DFT results

At the HSE level, the (110) surface of LaRhGe (I41md) (4.6 Å film) shows an electronic density of states near the Fermi level (within about 0.2 eV) of 0.632 states/eV per atom.
At the r²SCAN level, the (101) facet of MnCo₅ (No. 123) (7.1 Å thin film) shows an electronic density of states near the Fermi level (within about 0.2 eV) of 0.907 states/eV per atom, a near-E_F spin polarization of -60.34 % and a maximum atom-resolved spin moment of 3.469 μB.
According to GGA-PBEsol, Ti₄TaRu (No. 12) has an electronic density of states near the Fermi level (within about 0.2 eV) of 1.215 states/eV per atom, an isotropic shear modulus μ (Hill approximation) of 63.53 GPa, an aggregate Young's modulus Y (VRH) of 168.5 GPa, a Poisson's ratio from the Hill-averaged bulk and shear moduli of 0.326, a longitudinal sound velocity v_l (polycrystalline) of 5.449 km/s and a transverse wave speed c_T in a polycrystalline solid of 2.770 km/s.
According to HSE, the (110) surface of CoPt (P4/nmm) (7.6 Å film) (remark: doubtful: the cells may be in different spin or electronic states, so their differences needn't come from the stated change) has an electronic density of states near the Fermi level (within about 0.2 eV) of 0.347 states/eV per atom, a near-E_F spin polarization of -13.81 % and a maximum atom-resolved spin moment of 2.345 μB.
At the WC level, the (110) facet of CoGaGe (No. 216) (11.8 Å thin film) shows an electronic density of states near the Fermi level (within about 0.2 eV) of 0.703 states/eV per atom.
At the HSE level, ScPdP (P-62m) shows an electronic density of states near the Fermi level (within about 0.2 eV) of 0.111 states/eV per atom.
At the LDA level, a thin (100)-oriented layer of CaZn₂Al₂ (~8 Å thick, outermost Al replaced by Ge) (remark: doubtful) shows an electronic density of states near the Fermi level (within about 0.2 eV) of 0.339 states/eV per atom.
At the r²SCAN level, the (010) facet of FeCo₅ (No. 65) (21.0 Å thin film) shows an electronic density of states near the Fermi level (within about 0.2 eV) of 0.608 states/eV per atom, a near-E_F spin polarization of -64.15 % and a maximum atom-resolved spin moment of 2.955 μB.